First-principles data

We ran derived from AMSET without the carriers' screening of phonons (r²SCAN's bands fitted to HSE06's, with spin-orbit coupling), and from the phonons' Boltzmann equation (r²SCAN) on monoclinic Mg₂NbN₃ [No. 14] (temperature: 300) and found that its peak p-type ZT at 600 K with the lattice thermal conductivity scaled from 300 K is 0.109.
When orthorhombic Bi₃AlS₆ [No. 36] is calculated with derived from AMSET without the carriers' screening of phonons (r²SCAN's bands fitted to HSE06's, with spin-orbit coupling), and from the phonons' Boltzmann equation (r²SCAN+rVV10), the peak p-type ZT at 600 K with the lattice thermal conductivity scaled from 300 K is 0.856.
We ran derived from AMSET without the carriers' screening of phonons (r²SCAN's bands fitted to HSE06's, with spin-orbit coupling), and from the phonons' Boltzmann equation (r²SCAN) on tetragonal Ba₄Bi₂O [No. 107] and found that its peak p-type ZT at 600 K with the lattice thermal conductivity scaled from 300 K is 0.351.
We ran derived from AMSET without the carriers' screening of phonons (r²SCAN's bands fitted to HSE06's, with spin-orbit coupling), and from the phonons' Boltzmann equation (r²SCAN) on orthorhombic InO(OH) [No. 31] and found that its peak p-type ZT at 600 K with the lattice thermal conductivity scaled from 300 K is 0.0301.
We ran derived from AMSET without the carriers' screening of phonons (r²SCAN's bands fitted to HSE06's, with spin-orbit coupling), and from the phonons' Boltzmann equation (r²SCAN+rVV10) on Bi2S3 [Pnma] and found that its peak p-type ZT at 600 K with the lattice thermal conductivity scaled from 300 K is 0.359.
We ran derived from AMSET without the carriers' screening of phonons (r²SCAN's bands fitted to HSE06's, with spin-orbit coupling), and from the phonons' Boltzmann equation (r²SCAN) on hexagonal Mg₂ZnBN₃ [No. 194] and found that its peak p-type ZT at 600 K with the lattice thermal conductivity scaled from 300 K is 0.028.
When tetragonal CuAlGeSe₄ [No. 82] is calculated with derived from AMSET without the carriers' screening of phonons (r²SCAN's bands fitted to HSE06's, with spin-orbit coupling), and from the phonons' Boltzmann equation (r²SCAN), the peak p-type ZT at 600 K with the lattice thermal conductivity scaled from 300 K is 0.346.
We ran derived from AMSET without the carriers' screening of phonons (r²SCAN's bands fitted to HSE06's, with spin-orbit coupling), and from the phonons' Boltzmann equation (r²SCAN) on BaSiP2 [C2/c] and found that its peak p-type ZT at 600 K with the lattice thermal conductivity scaled from 300 K is 0.362.
When orthorhombic AgInSnS₄ [No. 74] is calculated with derived from AMSET without the carriers' screening of phonons (r²SCAN's bands fitted to HSE06's, with spin-orbit coupling), and from the phonons' Boltzmann equation (r²SCAN), the peak p-type ZT at 600 K with the lattice thermal conductivity scaled from 300 K is 0.594.
When ZrGeTe4 [Cmc21] is calculated with derived from AMSET without the carriers' screening of phonons (r²SCAN's bands fitted to HSE06's, with spin-orbit coupling), and from the phonons' Boltzmann equation (r²SCAN+rVV10), the peak p-type ZT at 600 K with the lattice thermal conductivity scaled from 300 K is 0.328.
We ran derived from AMSET without the carriers' screening of phonons (r²SCAN's bands fitted to HSE06's, with spin-orbit coupling), and from the phonons' Boltzmann equation (r²SCAN+rVV10) on tetragonal Ca₃SnSe₄ [No. 123] and found that its peak p-type ZT at 600 K with the lattice thermal conductivity scaled from 300 K is 0.236.
When monoclinic Sr₄Cu₂O₇ [No. 14] is calculated with derived from AMSET without the carriers' screening of phonons (r²SCAN's bands fitted to HSE06's, with spin-orbit coupling), and from the phonons' Boltzmann equation (r²SCAN+U), the peak p-type ZT at 600 K with the lattice thermal conductivity scaled from 300 K is 0.0473.
We ran derived from AMSET without the carriers' screening of phonons (r²SCAN's bands fitted to HSE06's, with spin-orbit coupling), and from the phonons' Boltzmann equation (r²SCAN) on tetragonal ordered ZnSn₀.₅Ge₀.₅P₂ [No. 82] and found that its peak p-type ZT at 600 K with the lattice thermal conductivity scaled from 300 K is 0.195.
We ran derived from AMSET without the carriers' screening of phonons (r²SCAN's bands fitted to HSE06's, with spin-orbit coupling), and from the phonons' Boltzmann equation (r²SCAN+rVV10) on orthorhombic ordered Bi₂Se₁.₅S₁.₅ [No. 26] and found that its peak p-type ZT at 600 K with the lattice thermal conductivity scaled from 300 K is 0.217.
We ran derived from AMSET without the carriers' screening of phonons (r²SCAN's bands fitted to HSE06's, with spin-orbit coupling), and from the phonons' Boltzmann equation (r²SCAN+rVV10) on monoclinic Sr₃Al₂As₄ [No. 15] and found that its peak p-type ZT at 600 K with the lattice thermal conductivity scaled from 300 K is 0.195.
We ran derived from AMSET without the carriers' screening of phonons (r²SCAN's bands fitted to HSE06's, with spin-orbit coupling), and from the phonons' Boltzmann equation (r²SCAN+rVV10) on orthorhombic MgCd₂S₃ [No. 44] and found that its peak p-type ZT at 600 K with the lattice thermal conductivity scaled from 300 K is 0.17.